First-principles data

TM run on hexagonal BaNi4O7 (P63/m) finished: theoretical band gap = 0.0 eV